When a two-dimensional (2D) nanosheet of WMoS4 is calculated with rSCAN, the electron affinity χ is 5.97 eV.

We ran GGA-PBE on ZrTaB2 (space group R-3m) and found that its second-order elastic constant C13 is 144.2 GPa, its second-order elastic constant C33 is 323.3 GPa, its second-order elastic constant C44 is 160.6 GPa, its Voigt-Reuss-Hill Poisson ratio ν_VRH is 0.250, its polycrystalline longitudinal sound velocity is 6.314 km/s and its aggregate shear-wave velocity VS is 3.646 km/s.